Computed values

Cu2ZrSe3 (space group C2/m); PET-OMat-S (machine-learned potential); shear modulus (Hill average) 21.10 GPa; Young's modulus (Hill average) 54.93 GPa; Poisson's ratio (Hill average) 0.302; longitudinal speed of sound in a polycrystal 3.562 km/s; transverse speed of sound in a polycrystal 1.898 km/s; elastic Debye temperature 227.0 K
Sc5YN6 (space group P2/m, no. 10); PET-OMAD-S (machine-learned potential); shear modulus (Hill average) 152.2 GPa; Young's modulus (Hill average) 361.8 GPa; Poisson's ratio (Hill average) 0.188; longitudinal speed of sound in a polycrystal 9.170 km/s; transverse speed of sound in a polycrystal 5.682 km/s; elastic Debye temperature 822.3 K
Ti3Ir2Ga3 (space group P-62m, no. 189); PET-OMAD-S (machine-learned potential); shear modulus (Hill average) 67.56 GPa; Young's modulus (Hill average) 177.2 GPa; elastic constant C11 230.9 GPa; elastic constant C12 135.8 GPa; elastic constant C13 104.8 GPa; elastic constant C33 257.0 GPa
Sr2CN2ClBr (space group Cm, no. 8); MACE-MPA-0 (machine-learned potential); shear modulus (Hill average) 16.52 GPa; Young's modulus (Hill average) 43.77 GPa; Poisson's ratio (Hill average) 0.325; longitudinal speed of sound in a polycrystal 4.283 km/s; transverse speed of sound in a polycrystal 2.181 km/s; elastic Debye temperature 257.4 K
MgAuSb (space group F-43m); r²SCAN; shear modulus (Hill average) 28.73 GPa; Young's modulus (Hill average) 76.96 GPa; elastic constant C11 105.3 GPa; elastic constant C12 67.19 GPa; elastic constant C44 37.82 GPa; highest zone-centre vibration of the computed cell 216.9 cm⁻¹
CuZnBi (space group F-43m, no. 216); PET-OMat-S (machine-learned potential); shear modulus (Hill average) 11.46 GPa; Young's modulus (Hill average) 32.12 GPa; elastic constant C11 70.63 GPa; elastic constant C12 45.72 GPa; elastic constant C44 10.85 GPa; Poisson's ratio (Hill average) 0.401
Sc2SnSe2S2 (space group Cm, no. 8); PET-OMat-S (machine-learned potential); shear modulus (Hill average) 27.49 GPa; Young's modulus (Hill average) 69.01 GPa; highest zone-centre vibration of the computed cell 306.4 cm⁻¹; energy of mixing from Sc2SnSe4 and Sc2SnS4 in the C2/m structure 1.259 meV/atom; Poisson's ratio (Hill average) 0.255; longitudinal speed of sound in a polycrystal 4.546 km/s
MgPt2Si2 (space group C2/m); MACE-MPA-0 (machine-learned potential); shear modulus (Hill average) 54.93 GPa; Young's modulus (Hill average) 146.3 GPa; Poisson's ratio (Hill average) 0.332; longitudinal speed of sound in a polycrystal 4.832 km/s; transverse speed of sound in a polycrystal 2.424 km/s; elastic Debye temperature 316.5 K